LAK on r2SCAN geometries run on In-Ga-O in the amorphous phase (In:Ga at. ratio 1:5), O atom (bonded to 1 In and 2 Ga; 3.16 Å from the defect) at an O vacancy holding one H (charge -1; as H on metal; the missing O was bonded to 3 Ga; nearest metals Ga at 1.9 Å, Ga at 2.1 Å, Ga at 2.2 Å, Ga at 3.2 Å and Ga at 3.3 Å) (remark: such values missed their lab check; a learned potential made the glass; metals trap two of the electrons, and in HSE06 such forms are almost never as stable as charge +1) finished: nuclear quadrupole coupling constant C_Q of ¹⁷O = 4.41 MHz
LAK on r2SCAN geometries run on a-InGaZnO (In:Ga:Zn = 2:3:1), O atom (bonded to 1 In, 1 Ga and 2 Zn at 1.88 to 2.11 Å), defect-free, quenched sample 7 (remark: such values missed their lab check; a learned potential made the glass) finished: nuclear quadrupole coupling constant C_Q of ¹⁷O = -1.32 MHz
LAK on r2SCAN geometries run on amorphous In-Ga oxide (In:Ga = 1:2), O atom (bonded to 1 In and 2 Ga; 3.55 Å from the defect) at interstitial H (charge -1; as H on metal; nearest metals Ga at 1.5 Å, Ga at 2.5 Å, Ga at 3.0 Å, Ga at 3.1 Å and Ga at 3.3 Å) (remark: such values missed their lab check; a learned potential made the glass; usually not the lowest form at this charge) finished: nuclear quadrupole coupling constant C_Q of ¹⁷O = 5.28 MHz
LAK on r2SCAN geometries run on a-In₂O₃, O atom (bonded to 3 In; 2.70 Å from the defect) at interstitial H (charge -1; as H on metal; nearest metals In at 1.9 Å, In at 2.8 Å, In at 2.8 Å, In at 3.1 Å and In at 3.5 Å) (remark: such values missed their lab check; a learned potential made the glass; usually not the lowest form at this charge) finished: nuclear quadrupole coupling constant C_Q of ¹⁷O = 5.22 MHz
LAK on r2SCAN geometries run on In-Ga-O in the amorphous phase (In:Ga at. ratio 2:1), O atom (bonded to 4 In at 2.16 to 2.23 Å), defect-free, quenched sample 8 (remark: such values missed their lab check; a learned potential made the glass) finished: nuclear quadrupole coupling constant C_Q of ¹⁷O = -3.53 MHz
HSE06 on r2SCAN geometries run on amorphous Ga-Zn oxide (Ga:Zn = 1:1), O atom (bonded to 2 Ga and 1 Zn; 3.54 Å from the defect) at an O vacancy with one H 3.9 Å away (charge -1; as H on metal; the missing O was bonded to 3 Ga; the metals nearest to the vacant site are Ga at 1.3 Å, Ga at 1.5 Å, Zn at 1.8 Å, Zn at 3.2 Å and Zn at 3.3 Å) (remark: such values missed their lab check; a learned potential made the glass; metals trap two of the electrons) finished: nuclear quadrupole coupling constant C_Q of ¹⁷O = 5.85 MHz
r2SCAN with semicore states run on amorphous In-Ga-Zn oxide (In:Ga:Zn = 1:4:1), O atom (bonded to 2 Ga and 1 Zn at 1.82 to 2.00 Å), defect-free, quenched sample 3 (remark: such values missed their lab check; a learned potential made the glass) finished: nuclear quadrupole coupling constant C_Q of ¹⁷O = 5.88 MHz
HSE06 on r2SCAN geometries run on In-Zn-O in the amorphous phase (In:Zn at. ratio 1:2), O atom (bonded to 4 In; 2.50 Å from the defect) at interstitial H (charge -1; as H on metal; nearest metals Zn at 1.7 Å, Zn at 2.0 Å, In at 2.0 Å, In at 2.8 Å and Zn at 3.3 Å) (remark: such values missed their lab check; a learned potential made the glass; it may ionize in a larger cell; usually not the lowest form at this charge) finished: nuclear quadrupole coupling constant C_Q of ¹⁷O = -1.47 MHz
HSE06 on r2SCAN geometries run on amorphous In-Ga-Zn oxide (In:Ga:Zn = 3:2:1), O atom (bonded to 2 Ga and 1 Zn; 3.32 Å from the defect) at interstitial H (charge +1; as a hydroxyl; nearest metals Zn at 2.4 Å, In at 2.5 Å, Zn at 2.5 Å, Ga at 2.6 Å and Zn at 2.7 Å) (remark: such values missed their lab check; a learned potential made the glass) finished: nuclear quadrupole coupling constant C_Q of ¹⁷O = 6.03 MHz
HSE06 on r2SCAN geometries run on In-Zn-O in the amorphous phase (In:Zn at. ratio 2:1), O atom (bonded to 3 In; to 4 In without the defect; 2.35 Å from the defect) at an O vacancy (charge +2; the missing O was bonded to 3 In; nearest metals In at 2.0 Å, In at 2.5 Å, In at 3.4 Å, In at 3.5 Å and In at 3.7 Å) (remark: such values missed their lab check; a learned potential made the glass) finished: nuclear quadrupole coupling constant C_Q of ¹⁷O = 5.48 MHz
HSE06 on r2SCAN geometries run on amorphous In-Ga-Zn oxide (In:Ga:Zn = 1:2:1), O atom (bonded to 2 In, 1 Ga and 1 Zn; 3.18 Å from the defect) at interstitial H (charge +1; as a hydroxyl; nearest metals Ga at 2.5 Å, In at 2.7 Å, In at 3.0 Å, Zn at 3.0 Å and Ga at 3.1 Å) (remark: such values missed their lab check; a learned potential made the glass) finished: nuclear quadrupole coupling constant C_Q of ¹⁷O = 2.42 MHz
HSE06 on r2SCAN geometries run on a-Ga₂O₃, O atom (bonded to 3 Ga; to 2 Ga without the defect; 3.34 Å from the defect) at an O vacancy (charge +2; the missing O was bonded to 3 Ga; nearest metals Ga at 2.0 Å, Ga at 2.2 Å, Ga at 2.6 Å, Ga at 3.1 Å and Ga at 3.4 Å) (remark: such values missed their lab check; a learned potential made the glass) finished: nuclear quadrupole coupling constant C_Q of ¹⁷O = 4.95 MHz